We ran ωB97M-V//ωB97X-D3(BJ) on gaseous SbMe2(NiPr2) (name: (diisopropylamido)dimethylantimony) (remark: the ion is at best metastable) and found that its proportion of Sb 5p character in the extra electron's orbital in the optimised anion structure is 60 %, its proportion of N 2p character in the extra electron's orbital in the optimised anion structure is 15 %, its proportion of C 2p character in the extra electron's orbital in the optimised anion structure is 9 %, its proportion of H 1s character in the extra electron's orbital in the optimised anion structure is 5 % and its excess-electron orbital RMS radius (optimised anion) is 2.3 Å.